reaction Ir(MeCp)(chd)* + O* → Ir(chd)* + cyclo[C(CH3)(O)CHCHCHCH]* on Ir(211), chd: 1,3-cyclohexadiene | rev-vdW-DF2 (remark: the saddle is only one stage's, and another may be higher; a much lower path may exist; DFT didn't follow the whole path) | length of the breaking Ir-C bond in the transition state 2.08 Å | TS C···O distance (bond formation) 2.03 Å | abs(ν_imag) at the TS, rigid slab 345 cm⁻¹ | net atomic Bader charges summed over the adsorbate in the transition state -0.28 e | ZPE difference between transition state and initial state 0.07 eV